Simulation summary

SrNiF₆ in #166, vacant fluorine site (Va_F), Δμ at the growth limit of lowest defect ΔHf by r²SCAN with HSE06 band edges => defect formation energy at mid-gap 0.68 eV